Computed values

LAK ΔSCF on r2SCAN geometries predicts that an O atom (neighbours Ga at 1.83 Å (which has 4 O), Ga at 1.84 Å (4 O), Zn at 2.03 Å (4 O)) in low-density amorphous InGaZnO4 (4.75 g/cm³) (quenched, defect-free, sample ID 2) (remark: not checked against measurements; a learned potential made the glass) has a core-level O 1s binding-energy shift (relative to its element's mean in the defect-free film) of 0.63 eV.

r2SCAN+rVV10 predicts that SiPh(OMe)3 adsorbed on amorphous SiO2 with 4.1 OH per nm² (coverage 0.69 per nm², intact) (remark: this method missed its lab check; one small patch, and a learned potential made the glass; the surface is metastable, as it has a lower form) has an adsorption energy (negative if bound) of -1.46 eV.

r2SCAN+rVV10 gives the reaction O-[C3H9Si]* + HfCp2Cl2 → O-Hf(C5H5)2Cl* + [C3H9Si]Cl (HfCp2Cl2 = dichlorobis(cyclopentadienyl)hafnium) at a full inhibitor layer of (dimethylamino)trimethylsilane (bound by SiMe3(NMe2) + H* → SiC3H9* + C2H7N; 2.5 per nm²), less one molecule per cell, on a-HfO2 with a surface OH coverage of 6.7 per nm² (1.19 nm² periodic slab model) (remark: not checked against measurements; one patch of a glass that a learned potential made) a transition-state energy (relative to the separated reactants) of 1.82 eV, an activation barrier (from the adsorbed state) of 2.88 eV, a reaction energy (from the separated reactants to the adsorbed products) of -0.67 eV and a reaction energy (from the separated reactants to the separated products) of -0.01 eV.

RPBE on rescaled r2SCAN geometries gives a suspended (10-10)-oriented film, 0.94 nm in thickness, of Ru [P63/mmc, no. 194] (8 atomic layers thick, both Ru surface layers 0.78 Å above the subsurface layer as cut, current in the [0001] direction at 300 K) (remark: not checked against measurements; functionals differ widely on its moments) a ballistic conductance per width of 15.1 G₀/nm, a ballistic conductance per cross-sectional area of 1.23 ×10¹⁵ S/m², a ratio to the bulk's ballistic conductance per area of 0.747, a ratio to the bulk's conductivity (at the same constant relaxation time) of 0.405 and a share of the ballistic conductance in the majority spin channel of 52 %.